First-principles data

r2SCAN+rVV10 gives non-crystalline Al₀.₄₉Si₀.₃₃B₀.₁₈O₀.₈₅N₀.₅₄₃ (remark: a learned potential made the glass) an average Z*(Al) of 2.80 e, an average Z*(B) of 2.02 e, an average Z*(N) of -2.18 e, an average Z*(O) of -1.90 e and an average Z*(Si) of 3.22 e.